Calculated properties

With HSE06, we obtain for Y4SeTe5 [C2/m] ((010) in-plane biaxial strain of -1.2%) an energy relative to the unstrained cell of 2.230 meV/atom and a mean in-plane stress, positive in tension of -0.890 GPa. Calculations on ZnCoRhTi [F-43m] with HSE06 yield a lowest optical phonon at the zone centre (negative if imaginary) of 229.4 cm⁻¹.